With r2SCAN+rVV10, we obtain for CsLi2TlSiO4 (Ima2) a formation energy of -2.20 eV atom⁻¹. With r2SCAN, we obtain for tetragonal Ni₂Ga₃ (#116) a formation energy of -0.22 eV atom⁻¹. Calculations on In3AlO6 (R3) with HSE06 yield a formation energy of -1.95 eV atom⁻¹. Calculations on orthorhombic Sc₂Zr₂GeSi₂Se (#59) with r2SCAN yield a formation energy of -1.13 eV atom⁻¹. With HSE06, we obtain for In2B3N3Se3 (P2) a formation energy of -1.00 eV atom⁻¹. With r2SCAN, we obtain for cubic Mg₆Ni₁₆P₇ (#225) a formation energy of -0.53 eV atom⁻¹. With r2SCAN+rVV10, we obtain for orthorhombic RbCu₂TaTe₂Se₂ (#40) a formation energy of -0.69 eV atom⁻¹. Calculations on orthorhombic molybdenum sulfide selenide (#58) with r2SCAN yield a formation energy of -0.86 eV atom⁻¹. Calculations on tetragonal TaNbS (#129) with vdW-DF3-opt2 yield a formation energy of -0.72 eV atom⁻¹. With r2SCAN, we obtain for tetragonal Hf₂CuGe₂PS (#129) a formation energy of -0.89 eV atom⁻¹. Calculations on rhombohedral Sb₇Te (#160) with r2SCAN+rVV10 yield a formation energy of 0.06 eV atom⁻¹. Calculations on Bi2MgO6 (P42/mnm) with r2SCAN yield a formation energy of -1.39 eV atom⁻¹. With r2SCAN, we obtain for tetragonal Th₂Ge₂AsTe (#129) a formation energy of -1.02 eV atom⁻¹. With revTPSS, we obtain for tetragonal K₂ZnO₂ (#139) a formation energy of -1.25 eV atom⁻¹. With r2SCAN+rVV10, we obtain for rhombohedral Ca₇Ge₂S₆ (#166) a formation energy of -2.11 eV atom⁻¹. With PBEsol, we obtain for tetragonal CsTi₄W₆In₄ (#123) a formation energy of -0.04 eV atom⁻¹.